Simulation summary

crystal  symmetry  case  theory  near-Fermi-level density of states (DOS, window half-width ≈ 0.4 eV) [states/eV per atom]
Ti12ZnGa3  P4/mmm  neutral Ti vacancy (site 2 of 5), 32-atom cell  PBEsol  1.106